DFT (LDA) gives PtRbCsH2 (R3m) a lowest q = 0 optical phonon frequency ν_opt (minus sign if imaginary) of 55.16 cm⁻¹, an average electronic part of the relative permittivity of 3.671, a polarization-averaged long-wavelength refractive index of 1.916 and an optical anisotropy Δn (ne − no) of -0.086.
Stillinger-Weber (force field) gives ZnCd3TeS3 (Pmm2) a shear sound speed (polycrystalline) of 2.646 km s⁻¹ and a ΘD (elastic) of 296.9 K.
GAM predicts that Rb4SSe (P4/mmm) (-0.5% (001) biaxial strain) has a mean biaxial stress (tension positive) of -0.148 GPa.
DFT-PBEsol gives Rb2CsP (Fm-3m) an E_form of -0.14 eV atom⁻¹.
optB88-vdW predicts that Zn2Ca (Imma) (remark: doubtful: it includes the strain energy of another functional's geometry) has an E_form of -0.37 eV atom⁻¹. As measured, it has a formation enthalpy of -22.5 kcal/mol (298 K).
DFT-PBEsol predicts that Pb2Zn3Se3Te2 (R3m) has a V/N of 29.9 Å^3/atom.
DFT-r2SCAN predicts that AlBN2 (P-4m2) has a lattice parameter a of 2.797 Å, a lattice parameter c of 8.200 Å, a crystal density of 3.406 g cm⁻³, an average nearest-neighbor distance of 1.713 Å, a minimum first-shell coordination distance d_min of Al of 1.829 Å and a maximum first-shell Al–neighbour separation r_max of 1.836 Å.
DFT-PBEsol gives YNiSiN (P4/nmm) a N(E) within ~0.2 eV of EF of 0.361 states/eV per atom, a Hill-averaged shear modulus GH of 81.59 GPa, a Young's modulus (Voigt–Reuss–Hill average) of 210.0 GPa, an elastic modulus C11 of 215.2 GPa, an elastic modulus C12 of 126.0 GPa and an elastic modulus C13 of 121.3 GPa.
vdW-DF2 gives LuLiS2 (R-3m) a V/N of 20.8 Å^3/atom.
PET-MAD-S 1.6 (machine-learned potential) predicts that BiInRb2BrCl5 (P1) has a Hill-averaged shear modulus GH of 5.32 GPa, a Young's modulus (Voigt–Reuss–Hill average) of 14.21 GPa, an ω_max(Γ) of the simulation cell of 239.5 cm⁻¹, a mixing energy relative to Rb2InBiCl6 and Rb2InBiBr6 in the R3 structure of -1.009 meV per atom, a VRH Poisson's ratio of 0.335 and a speed of sound (longitudinal, polycrystalline) of 2.472 km s⁻¹.
DFT-PBEsol predicts that Au2Ge2BiSb (Pm) (+1% uniaxial strain along [001], other dimensions held) (remark: doubtful: the k-mesh, or the interpolation on it, may be too coarse) has an energy difference ΔE with respect to the unstrained lattice of 0.745 meV per atom and a σ_uniaxial (tensile > 0) of 0.762 GPa.
DFT-HSE06 gives ZrBaF6 (Cmme) (+1.5% (001) biaxial strain) (remark: without LO-TO splitting) a highest Γ-point phonon frequency of 556 cm⁻¹.